Computed values

* Hg3Zn5S5Se3 in P3m1, neutral Hg vacancy (site 3 of 3), 48-atom cell, from the pure elements: DFT-r2SCAN defect formation energy 1.20 eV
* ZrReSe4 in P-1, neutral Re vacancy defect (VRe), 36-atom cell, from the pure elements: HSE06+D3(BJ) (remark: doubtful: it includes the strain energy of another functional's geometry) defect formation energy 3.42 eV
* SrZn2F6 in P-31m, neutral F vacancy, 27-atom cell, from the pure elements: r²SCAN+D4 defect formation energy 5.92 eV
* BaSnNb2O8 in P-1, neutral O vacancy (site 1 of 3), 36-atom cell, from the pure elements: DFT-HSE06 defect formation energy 4.28 eV